Calculated properties

Calculations on a free-standing (001) film of 6 cation layers cut from monoclinic (P21/c) Hf0.5Zr0.5O2 (Hf and Zr in alternate planes, 2×1 cell, bare, doped with 1 La for Hf and 1 interstitial H per 53 Å² cell, dopants in the outermost cation layer at the face with the lower vacuum level before doping) with r2SCAN on r2SCAN+rVV10 geometries (remark: the same calculation in r2SCAN+rVV10 missed its lab check) yield a dopant segregation energy (mid-film reference, negative when segregation is favored) of -2.654 eV per La.